Computed values

- NiFeIrO6 (P-31c): r2SCAN+U formation energy per atom -1.0 eV/atom
- Pt3Rb2S4 (Fmmm, orthorhombic): r2SCAN+rVV10 distance to the convex hull 16 meV per atom, cohesive energy 4.42 eV/atom, theoretical density 6.69 g/cm^3, ΔHf (incl. SOC) -0.809 eV/atom
- Al2Ca2LaNi4 (C2/m, monoclinic): r2SCAN Vzz at the Ca nucleus -2.09 ×10²¹ V/m², asymmetry parameter of the electric field gradient at Ca 0.66, Ca NQCC (absolute value) 2.06 MHz, highest-frequency Ca NQR line 0.422 MHz, Vzz at the La nucleus -14.3 ×10²¹ V/m², asymmetry parameter of the electric field gradient at La 0.27
- C10H17N3O5S (P21, monoclinic): r2SCAN+rVV10 formation energy per atom -0.4 eV/atom
- C31H32BrN3O3 (P1, triclinic): r2SCAN+rVV10 electron density-of-states effective mass 11 m0, effective conduction band density of states (300 K) 9.1e+20 cm⁻³, spacing of the two lowest CBs 0.65 eV, effective hole mass 4.1 m0, hole DOS effective mass 7.4 m0, Nv at 300 K 5.1e+20 cm⁻³
- AgBaGeMg2 (I4mm, tetragonal): r2SCAN interband ε2 at 3 eV 11, interband ε2 at 5 eV 4.9
- spinel MnFe2O4 (Fd-3m): r2SCAN+U electron density-of-states effective mass 1.6 m0, effective conduction band density of states (300 K) 5.1e+19 cm⁻³, energy of the next same-spin conduction band above the lowest conduction band 0.00 eV, ΔE from CBM to opposite-spin CBM 2.33 eV, effective hole mass 1.1 m0, hole DOS effective mass 1.6 m0
- DyK2Te4Tm (P2/m, monoclinic): r2SCAN+rVV10 shifted to the HSE06 gap n(589 nm, E ⊥ ab) 2.58, na(589 nm) 2.88, nb(589 nm) 2.88